Calculated properties

[r2SCAN on HSE06 geometries] monoclinic HfO2, Nb_Hf-Sc_Hf, charge +1, spin 1/2, about C1 symmetry, nucleus: O with 2 Hf at 2.04 Å and 1 Sc at 2.13 Å, 2.71 Å from the atom with the most spin: ¹⁷O nuclear quadrupole coupling e²Qq/h = 1.24 MHz, ∫(ρ↑ − ρ↓) dV over the atom's Voronoi cell = 0.077 electrons
[r2SCAN on HSE06 geometries] HfO4Zr in Pc, Mg_Hf-W_Hf, polar orthorhombic phase, Hf and Zr in alternate (001) planes, charge -1, spin 1/2, about C1 symmetry, nucleus: O with 1 W at 2.06 Å, 2 Zr at 2.17 to 2.30 Å and 1 Hf at 2.29 Å, 2.06 Å from the atom with the most spin: ¹⁷O nuclear quadrupole coupling e²Qq/h = -1.99 MHz, ∫(ρ↑ − ρ↓) dV over the atom's Voronoi cell = 0.039 electrons
[r2SCAN on HSE06 geometries] alpha-Al2O3, Ga_Al-N_O, charge 0, spin 1/2, about C1 symmetry, nucleus: O with 4 Al at 1.87 to 2.03 Å, 2.69 Å from the atom with the most spin: ¹⁷O nuclear quadrupole coupling e²Qq/h = 2.29 MHz, ∫(ρ↑ − ρ↓) dV over the atom's Voronoi cell = 0.045 electrons
[r2SCAN on HSE06 geometries] rocksalt MgO, Ti_Mg-v_Mg, charge +1, spin 1/2, about Cs symmetry, nucleus: O with 5 Mg at 2.01 to 2.05 Å, 3.05 Å from the atom with the most spin (remark: HSE06, which gave the structure, may spread the hole too far): ¹⁷O nuclear quadrupole coupling e²Qq/h = 0.88 MHz, ∫(ρ↑ − ρ↓) dV over the atom's Voronoi cell = 0.063 electrons
[HSE06] monoclinic O2Zr in P2_1/c, Sr_Zr-Ta_Zr, charge -2, spin 1/2, about C1 symmetry, nucleus: O with 1 Zr at 1.99 Å, 1 Ta at 2.00 Å and 1 Sr at 2.44 Å, 2.0 Å from the atom with the most spin (remark: the sign means little, as η is near 1): ¹⁷O nuclear quadrupole coupling e²Qq/h = -1.90 MHz, EFG asymmetry (Vxx − Vyy)/Vzz = 0.93
[r2SCAN on HSE06 geometries] alpha-quartz O2Si in P3_221, S_O-Sn_Si, charge -1, spin 1/2, about C1 symmetry, nucleus: O with 2 Si at 1.61 Å, 3.33 Å from the atom with the most spin: ¹⁷O nuclear quadrupole coupling e²Qq/h = -5.21 MHz, ∫(ρ↑ − ρ↓) dV over the atom's Voronoi cell = 0.035 electrons
[r2SCAN on HSE06 geometries] rutile O2Sn in P4_2/mnm, Hg_Sn, charge -1, spin 1/2, about C2h symmetry, nucleus: O with 2 Sn at 2.03 Å and 1 Hg at 2.14 Å, 2.14 Å from the atom with the most spin, mean of 2 alike: ¹⁷O nuclear quadrupole coupling e²Qq/h = 7.74 MHz, ∫(ρ↑ − ρ↓) dV over the atom's Voronoi cell = 0.153 electrons
[r2SCAN on HSE06 geometries] tetragonal O3SrTi in I4/mcm, Os_Ti, charge -1, spin 1/2, about C4h symmetry, nucleus: O with 2 Ti at 1.93 to 1.99 Å and 2 Sr at 2.68 to 2.69 Å, 4.46 Å from the atom with the most spin, mean of 4 alike (remark: some of the distortion may be the host's own): ¹⁷O nuclear quadrupole coupling e²Qq/h = -0.85 MHz, ∫(ρ↑ − ρ↓) dV over the atom's Voronoi cell = 0.004 electrons
[PBEsol on HSE06 geometries] rutile TiO2 in P42/mnm, Os on Ti's site, charge -1, spin 1/2, about C2h symmetry, nucleus: O with 3 Ti at 1.92 to 2.03 Å, 4.09 Å from the atom with the most spin, mean of 4 alike (remark: the sign means little, as η is near 1): ¹⁷O nuclear quadrupole coupling e²Qq/h = 1.02 MHz
[r2SCAN on HSE06 geometries] h-BN, O_N-Si_B, at the measured lattice, charge -1, spin 1/2, about C1 symmetry, nucleus: O with 2 B at 1.39 to 1.40 Å, part of the defect, 2.37 Å from the atom with the most spin (remark: this charge is never the stable one): ¹⁷O nuclear quadrupole coupling e²Qq/h = -5.37 MHz, ∫(ρ↑ − ρ↓) dV over the atom's Voronoi cell = 0.080 electrons
[r2SCAN on HSE06 geometries] monoclinic Ga2O3, Ag_Ga, charge +1, spin 1/2, on the Ga site with 6 O at a mean 2.00 Å, about C1 symmetry, nucleus: O with 2 Ga at 1.87 to 2.00 Å and 1 Ag at 2.00 Å, 3.23 Å from the atom with the most spin (remark: the sign means little, as η is near 1): ¹⁷O nuclear quadrupole coupling e²Qq/h = 8.03 MHz
[r2SCAN on HSE06 geometries] ZrSiO4 in I41/amd, N on O's site next to N on O's site, charge -1, spin 1/2, about C1 symmetry, nucleus: O with 1 Si at 1.63 Å and 2 Zr at 2.13 to 2.26 Å, 2.81 Å from the atom with the most spin (remark: this charge is never the stable one; the sign means little, as η is near 1): ¹⁷O nuclear quadrupole coupling e²Qq/h = -2.45 MHz